Task: estimate the PBEsol + SOC result for InIr2Sc (space group P4/mmm).
Answer: ρ (I ∥ a) at 300 K 17 μΩ-cm and ρc(300 K) 8.5 μΩ-cm